Computed values

Task: estimate the r²SCAN+rVV10 result for W₄VSe₁₀ (#160) (temp. 600 K).
Answer: frequency at which the normalised accumulated lattice thermal conductivity for 100 nm crystallites reaches 50% 76 cm-1 and frequency at which the normalised accumulated lattice thermal conductivity for 100 nm crystallites reaches 90% 121 cm-1